DFT results

molybdenum rhenium sulfide (MoReS₄) (space group Cm, #8), isolated sheet, 1-layer
functional: r²SCAN+rVV10+SOC
remark: doubtful: it includes the strain energy of another functional's geometry
formation enthalpy: -0.70 eV per atom

La3Au3As2PH3 (space group R3)
functional: DFT (r2SCAN)
formation enthalpy: -0.92 eV per atom

yttrium vanadium germanide (YVGe) (space group P4/nmm, #129)
functional: r²SCAN+D3(BJ)
formation enthalpy: -0.68 eV per atom

Sc-Ir-Rh-Cu compound Sc₃IrRhCu (space group C2/m, #12)
functional: SevenNet-0 (machine-learned potential)
formation enthalpy: -0.82 eV per atom

Fe-Pd-Ag compound FePd₃Ag (space group C2/m, #12)
functional: PET-OMat-S (machine-learned potential)
remark: doubtful: the cells may differ in a second way, such as a distortion that only some of them made, so their differences needn't come from the stated change
formation enthalpy: -0.06 eV per atom

Ga₅NP₄ (space group Imm2, #44)
functional: PET-MAD-S 1.6 (machine-learned potential)
formation enthalpy: -0.44 eV per atom

Ni5CuAl4 (space group P4/mmm)
functional: MACE-MPA-0 (machine-learned potential)
formation enthalpy: -0.54 eV per atom

Ti4N3 (space group I4/mmm)
functional: DFT (r2SCAN)
formation enthalpy: -1.74 eV per atom

Au-Sn-Bi compound Au₃Sn₃Bi (space group R3̄, #148)
functional: DFT-LDA
remark: doubtful: it includes the strain energy of another functional's geometry
formation enthalpy: -0.07 eV per atom

rhodium boride (Rh₂B) (space group Pnnm, #58)
functional: hybrid DFT (HSE06)
remark: doubtful: it includes the strain energy of another functional's geometry
formation enthalpy: -0.38 eV per atom

Y₂Cu₂GeSn (space group P3m1, #156)
functional: DFT-LDA
remark: doubtful: it includes the strain energy of another functional's geometry
formation enthalpy: -0.66 eV per atom

RuAl12 (space group Im-3)
functional: r²SCAN+rVV10
formation enthalpy: -0.18 eV per atom

Nb3V3C4 (space group Amm2)
functional: r²SCAN-L
formation enthalpy: -0.21 eV per atom

VTi₃C₂P₂ (space group P3m1, #156)
functional: WC
remark: doubtful: it includes the strain energy of another functional's geometry
formation enthalpy: -1.07 eV per atom

Mo2GaC MAX phase (space group P63/mmc)
functional: DFT (PBEsol)
formation enthalpy: -0.20 eV per atom

GdNi4In (space group F-43m)
functional: DFT (PBEsol)
formation enthalpy: -0.40 eV per atom